{"formula": "La on Hf's site near the interface of monoclinic HfO2(001) on amorphous SiO2", "case": "0.9 Å from interface 2 on the m-HfO2 side, 7-fold O-coordinated site", "xc": "TASK", "remark": "one site in one model; a metastable level in HSE06; involves a charge at which the stack's own anions bond to each other; the same calculation in HSE06 missed its lab check", "height of the +1/0 charge-state transition level above the valence band maximum of monoclinic HfO2 [eV]": 0.61}